DFT results

According to r2SCAN+D3(BJ), S3 Se1 Te2 Zr3 (#8) has a Zr-site bond length averaged over the 6 nearest neighbours of 2.716 Å.